{"formula": "h-ScN", "sg": "P63/mmc", "xc": "DFT (PBE)", "Voigt–Reuss–Hill shear modulus [GPa]": 69.79, "Young's modulus E in the Hill approximation [GPa]": 182.9, "Hill-averaged Poisson ratio": 0.310}
{"formula": "InScY4N6", "sg": "P-6m2", "xc": "MACE-MPA-0 (machine-learned potential)", "Voigt–Reuss–Hill shear modulus [GPa]": 53.16, "Young's modulus E in the Hill approximation [GPa]": 138.1}
{"formula": "InGa2P2As", "sg": "I-4m2", "xc": "DFT (PBEsol)", "Voigt–Reuss–Hill shear modulus [GPa]": 41.60, "Young's modulus E in the Hill approximation [GPa]": 104.8, "single-crystal elastic constant C11 [GPa]": 135.3, "single-crystal elastic constant C12 [GPa]": 27.77, "single-crystal elastic constant C13 [GPa]": 53.90}
{"formula": "In3PAs2", "sg": "Imm2", "xc": "DFT (PBEsol)", "remark": "doubtful", "Voigt–Reuss–Hill shear modulus [GPa]": 27.21, "Young's modulus E in the Hill approximation [GPa]": 70.74, "Hill-averaged Poisson ratio": 0.300, "Vickers hardness (empirical model) [GPa]": 4.108, "isotropic aggregate VP [km s⁻¹]": 4.227, "transverse acoustic velocity vT in polycrystalline form [km s⁻¹]": 2.259}